PBEsol predicts that the (001) facet of ReO3-type calcium zirconium hexafluoride (8.5 Å film) has an electron affinity of 2.90 eV.
PBEsol predicts that the (010) facet of ordered Cd₀.₆Hg₀.₄S₀.₂Te₀.₈ in P1 (6.7 Å film) has an electron affinity of 3.98 eV.
MS-B86bl predicts that the (100) surface of AgPS in Pnma (17.7 Å film) has an electron affinity of 4.14 eV.
LDA gives the (110) surface of K2Se5 in C2/m (12.3 Å film) an electron affinity of 2.57 eV.
r2SCAN+D3(BJ) gives the (100) surface of SrO3 in Aea2 (8.8 Å film) an electron affinity of 1.44 eV.
HISS gives the (100) facet of Zn₂Ge₃O₈ in C2/m (14.4 Å film) an electron affinity of 2.54 eV.
rMS-RPBEl gives the (001) facet of Ca₂MgO₃ (calcium magnesium oxide) in Immm (4.9 Å film) an electron affinity of 1.18 eV.
HISS+SOC gives the (112̄0) facet of ordered Ga₀.₈Al₀.₂P₀.₆As₀.₄ in R3m (7.8 Å film) an electron affinity of 3.92 eV.